Computed values

- Hf0.5Zr0.5O2:Ca (Pca2₁, 3.12% cation-site substitution, 1.56% of O sites vacant for charge balance), (001) film, -3% biaxial strain, Zr16Hf15CaO63 SQS cell, homogeneous polarization switching via the tetragonal phase: DFT (LDA) (remark: not checked against measurements) ΔE_sw (switching barrier) 42.5 meV per formula unit, energy difference between the reversed and initial states at fixed dopant positions 22.4 meV per formula unit, spontaneous polarization P_s (half the switched charge along c) 58.0 μC/cm²
- Lu/Ta co-substituted Pca2₁ ZrO2 (Lu on 6.25% of cation sites, Ta on 6.25% of cation sites), zero stress, one Zr28Lu2Ta2O64 SQS supercell, coherent switching, oxygen moving across the cation planes, Pbcm pathway: DFT-PBEsol (remark: not checked against measurements) ΔE_sw (switching barrier) 134.0 meV per formula unit, energy difference between the reversed and initial states at fixed dopant positions -0.3 meV per formula unit, spontaneous polarization P_s (half the switched charge along c) 66.4 μC/cm²
- Pca2_1 ZrO2:(Y,Ga) with 6.25% Y and 6.25% Ga on the cation sublattice and 3.12% charge-compensating V_O on the O sublattice, stress-free, single Zr28Y2Ga2O62 special quasirandom structure, lowest-barrier path found without constraints for polarization reversal in 32 formula units: DFT-PBEsol (remark: not checked against measurements) ΔE_sw (switching barrier) 57.1 meV per formula unit
- wurtzite GaN with Er on 25% of the cation sites, stress-free, one quasi-random Ga36Er12N48 cell, uniform polarization reversal through the layered hexagonal structure: DFT (LDA) (remark: not checked against measurements) ΔE_sw (switching barrier) 293.1 meV per formula unit, energy difference between the reversed and initial states at fixed dopant positions 8.0 meV per formula unit, spontaneous polarization P_s (half the switched charge along c) 117.1 μC/cm²
- Hf0.5Zr0.5O2:Y (Pca2₁, 6.25% cation-site substitution, 1.56% of O sites vacant for charge balance), film orientation (111), biaxial strain +1%, one Hf15Zr15Y2O63 SQS, switching path: uniform, via Pbcm, oxygen through the cation planes: DFT (LDA) (remark: not checked against measurements) ΔE_sw (switching barrier) 155.4 meV per formula unit, energy difference between the reversed and initial states at fixed dopant positions -0.2 meV per formula unit, spontaneous polarization P_s (half the switched charge along c) 67.5 μC/cm²
- HfO2:(V,N) in the polar Pca2₁ phase, 3.12% cation-site V and 1.56% anion-site N, stress-free, single Hf31VO63N special quasirandom structure, lowest-barrier path found without constraints for polarization reversal in 32 formula units: DFT-PBEsol (remark: not checked against measurements) ΔE_sw (switching barrier) 58.7 meV per formula unit
- Lu-substituted wurtzite GaN (16.7% cation-site substitution), (0001) thin film, in-plane biaxial strain -3%, one Ga40Lu8N48 quasirandom supercell, homogeneous ferroelectric switching along the path through the planar h-BN-like configuration: HSE06 on r2SCAN+rVV10 geometries (remark: not checked against measurements) ΔE_sw (switching barrier) 556.9 meV per formula unit
- Hf0.5Zr0.5O2:Gd (Pca2₁, 6.25% cation-site substitution, 1.56% of O sites vacant for charge balance), (001) film, -1% biaxial strain, Hf15Zr15Gd2O63 SQS cell, homogeneous polarization switching via the tetragonal phase: DFT-r2SCAN (remark: not checked against measurements) ΔE_sw (switching barrier) 48.8 meV per formula unit, energy difference between the reversed and initial states at fixed dopant positions 22.4 meV per formula unit, spontaneous polarization P_s (half the switched charge along c) 49.7 μC/cm²
- polar orthorhombic (Pca21) Hf0.5Zr0.5O2 with Ni on 6.25% of the cation sites and compensating vacancies on 3.12% of the O sites, stress-free, one quasi-random Hf15Zr15Ni2O62 cell, lowest unconstrained path found for polarization reversal in 32 formula units: HSE06 on r2SCAN+rVV10 geometries (remark: not checked against measurements; an electronic state is unsure) ΔE_sw (switching barrier) 26.8 meV per formula unit
- Pca2_1 ZrO2:(Y,Ce) with 6.25% Y and 3.12% Ce on the cation sublattice and 1.56% charge-compensating V_O on the O sublattice, no applied stress, one quasirandom Zr29Y2CeO63 supercell, single-domain homogeneous reversal by way of the T phase (P4_2/nmc): DFT-r2SCAN (remark: not checked against measurements) ΔE_sw (switching barrier) 31.6 meV per formula unit, energy difference between the reversed and initial states at fixed dopant positions 22.5 meV per formula unit, spontaneous polarization P_s (half the switched charge along c) 43.8 μC/cm²
- Pca2_1 HfO2:(Y,Sc) with 3.12% Y and 3.12% Sc on the cation sublattice and 1.56% charge-compensating V_O on the O sublattice, fully relaxed at zero stress, one Hf30YScO63 special quasirandom structure, uniform switching path that exchanges the polar and spacer layers: HSE06 on r2SCAN+rVV10 geometries (remark: not checked against measurements; may be too low, as this method's own top may lie elsewhere; another path to the same state is lower) ΔE_sw (switching barrier) 56.5 meV per formula unit
- Lu/Nb co-substituted Pca2₁ ZrO2 (Lu on 3.12% of cation sites, Nb on 3.12% of cation sites), stress-free, single Zr30LuNbO64 special quasirandom structure, lowest-barrier path found without constraints for polarization reversal in 32 formula units: r2SCAN+rVV10 (remark: not checked against measurements) ΔE_sw (switching barrier) 35.1 meV per formula unit
- Gd-substituted wurtzite Al0.75Sc0.25N (2.08% cation-site substitution), stress-free, single Al35Sc12GdN48 special quasirandom structure, collective polarization reversal through the hexagonal-BN-like intermediate: DFT-PBEsol (remark: not checked against measurements) ΔE_sw (switching barrier) 93.8 meV per formula unit, energy difference between the reversed and initial states at fixed dopant positions 8.2 meV per formula unit
- GaN (wurtzite, P6_3mc), stress-free, lowest unconstrained path found for polarization reversal in 48 formula units: DFT-PBEsol (remark: not checked against measurements) ΔE_sw (switching barrier) 118.5 meV per formula unit
- ZrO2:Sb (Pca2₁, 12.5% cation-site substitution, 3.12% of O sites vacant for charge balance), stress-free, single Zr28Sb4O62 special quasirandom structure, lowest-barrier path found without constraints for polarization reversal in 32 formula units: DFT (LDA) (remark: not checked against measurements; its saddle is one of uniform reversal) ΔE_sw (switching barrier) 25.1 meV per formula unit
- B-substituted wurtzite GaN (4.17% cation-site substitution), stress-free, single Ga46B2N48 special quasirandom structure, collective polarization reversal through the hexagonal-BN-like intermediate: DFT-r2SCAN (remark: not checked against measurements) ΔE_sw (switching barrier) 472.0 meV per formula unit, energy difference between the reversed and initial states at fixed dopant positions 0.0 meV per formula unit
- polar orthorhombic (Pca21) ZrO2 with Sc on 3.12% of the cation sites and Nb on 3.12% of the cation sites, stress-free, one quasi-random Zr30ScNbO64 cell, uniform polarization reversal with the polar and spacer layers swapping roles: DFT-r2SCAN (remark: not checked against measurements; another path to the same state is lower) ΔE_sw (switching barrier) 71.2 meV per formula unit
- wurtzite AlN with In on 8.33% of the cation sites, (0001) film at +3% biaxial strain, one quasi-random Al44In4N48 cell, lowest unconstrained path found for polarization reversal in 48 formula units: DFT-r2SCAN (remark: not checked against measurements) ΔE_sw (switching barrier) 75.5 meV per formula unit
- Sc-substituted wurtzite GaN (25% cation-site substitution), stress-free, single Ga36Sc12N48 special quasirandom structure, lowest-barrier path found without constraints for polarization reversal in 48 formula units: DFT-PBEsol (remark: not checked against measurements) ΔE_sw (switching barrier) 88.7 meV per formula unit
- Sc-substituted wurtzite AlN (41.7% cation-site substitution), (0001) film, equibiaxial strain +2%, one SQS realization (Al28Sc20N48), lowest unconstrained path found for polarization switching in 48 f.u.: HSE06 on r2SCAN+rVV10 geometries (remark: not checked against measurements) ΔE_sw (switching barrier) 32.5 meV per formula unit
- La-substituted wurtzite Ga0.75Sc0.25N (4.17% cation-site substitution), stress-free, single Ga34Sc12La2N48 special quasirandom structure, lowest-barrier path found without constraints for polarization reversal in 48 formula units: DFT (LDA) (remark: not checked against measurements) ΔE_sw (switching barrier) 87.1 meV per formula unit
- Lu-substituted wurtzite AlN (41.7% cation-site substitution), stress-free, single Al28Lu20N48 special quasirandom structure, collective polarization reversal through the hexagonal-BN-like intermediate: r2SCAN+rVV10 (remark: not checked against measurements) ΔE_sw (switching barrier) 128.1 meV per formula unit, energy difference between the reversed and initial states at fixed dopant positions -5.7 meV per formula unit, spontaneous polarization P_s (half the switched charge along c) 103.0 μC/cm²
- Lu-substituted wurtzite AlN (16.7% cation-site substitution), stress-free, single Al40Lu8N48 special quasirandom structure, collective polarization reversal through the hexagonal-BN-like intermediate: r2SCAN+rVV10 (remark: not checked against measurements) ΔE_sw (switching barrier) 203.2 meV per formula unit, energy difference between the reversed and initial states at fixed dopant positions 2.9 meV per formula unit, spontaneous polarization P_s (half the switched charge along c) 121.8 μC/cm²
- Pca2_1 HfO2:(Al,Sc) with 6.25% Al and 6.25% Sc on the cation sublattice and 3.12% charge-compensating V_O on the O sublattice, no applied stress, one quasirandom Hf28Al2Sc2O62 supercell, single-domain homogeneous reversal by way of the T phase (P4_2/nmc): HSE06 on r2SCAN+rVV10 geometries (remark: not checked against measurements; the tetragonal structure is distorted) ΔE_sw (switching barrier) 32.0 meV per formula unit